Calculated properties

Compound; System; Method; Remark; ⁹¹Zr anisotropic hyperfine coupling constant b (A∥ = a + 2b) [MHz]
m-zirconium dioxide; lanthanum-nitrogen pair (La(Zr)–N(O)), charge +3, spin 1/2, on the O site with 3 Zr at a mean 2.09 Å, about C1 symmetry, nucleus: Zr with 7 O at 2.04 to 2.31 Å, 3.08 Å from the atom with the most spin; r2SCAN on HSE06 geometries; "the isotropic part lacks core polarization; in a test radical the isotropic part was over 25% off the all-electron value"; -2.46